DD-PBE0 on HSE06 geometries run on rutile SnO2 (P42/mnm), N on O's site, charge 0, spin 1/2, about C2v symmetry finished: total nitrogen spin population = 0.94 electrons, total oxygen spin population = 0.08 electrons, total tin spin population = -0.02 electrons
r²SCAN run on Pca2_1 HfO2:(La,Sc) with 6.25% La and 6.25% Sc on the cation sublattice and 3.12% charge-compensating V_O on the O sublattice, stress-free, one quasi-random Hf28La2Sc2O62 cell finished: average clamped static dielectric constant = 22.7, clamped static relative permittivity along a (long axis) = 20.5, static dielectric tensor component ε22 at constant strain = 23.0, ε33^S (static, polar axis c) = 24.5
r²SCAN run on alumina (R-3c), corundum-type structure, in tension along [0001], other stresses relaxed (remark: past the first instability in r2SCAN) finished: relative change in volume ΔV/V0 under 15% tensile strain = 11.4 %, relative change in volume ΔV/V0 under 17.5% tensile strain = 13.8 %, relative change in volume ΔV/V0 under 20% tensile strain = 16.6 %, relative change in volume ΔV/V0 under 21.2% tensile strain = 18.0 %, relative change in volume ΔV/V0 under 22.5% tensile strain = 20.0 %
GGA-PBEsol run on the Σ17 (410)[001] symmetric tilt grain boundary in CsCl-type RuAl (remark: not checked against measurements; a lower structure may exist) finished: grain boundary energy = 1.477 J/m^2
transition-state theory on CCSD(T)//PBE0-D3(BJ) run on gas-phase reaction SiMe(OMe)3 + NH3 → SiMe(NH2)(OMe)2 + MeOH (remark: not checked against measurements; the barrier from the reactants' complex may be much higher) finished: lg(k′/s⁻¹) at 200 °C and 100 Pa coreactant partial pressure, pseudo-first-order = -13.1, lg(k′/s⁻¹) at 300 °C and 100 Pa coreactant partial pressure, pseudo-first-order = -10.4, lg(k′/s⁻¹) at 400 °C and 100 Pa coreactant partial pressure, pseudo-first-order = -8.6
r2SCAN+rVV10 run on Cu at the Ru(0001)/bilayer graphene coincidence interface, one solute atom per 0.82 nm², matched at 13:16 surface cells, rotated by 13.9°, graphene strained by -1% and -1% (remark: not checked against measurements; an idealized interface, with no sites tried inside the graphene) finished: solute segregation energy to the lowest-energy site from a substitutional site in bulk Ru (negative if bound) = -1.01 eV
r²SCAN run on a-InGaZnO (In:Ga:Zn = 2:1:1), O atom (of a hydroxyl; neighbours Zn at 2.04 Å (which has 4 O), Zn at 2.18 Å (4 O), In at 2.18 Å (6 O); H at 0.989 Å; 0.99 Å from the defect) at interstitial H (charge -1; as a hydroxyl; nearest metals In at 2.5 Å, Zn at 2.5 Å, In at 2.6 Å, In at 2.6 Å and Zn at 2.7 Å) (remark: not checked against measurements; a learned potential made the glass; metals trap two of the electrons, and in HSE06 such forms are almost never as stable as charge +1; without the cell's charged background, about 0.2 eV higher per unit of positive charge; with the core hole its sign may differ) finished: initial-state contribution to the O 1s binding energy shift from the average over O atoms in the defect-free film = 1.07 eV, initial-state oxygen 1s core-electron binding energy minus that of the same atom without the defect = 0.48 eV
r²SCAN run on amorphous InGaZnO4 (cooled at 270 K/ps), O atom (bonded to 2 In and 1 Ga at 1.84 to 2.11 Å), defect-free, quenched sample 7 (remark: such values missed their lab check; a learned potential made the glass) finished: ¹⁷O quadrupole coupling C_Q (eQV_zz/h) = 6.02 MHz, asymmetry parameter of the nuclear quadrupole interaction = 0.23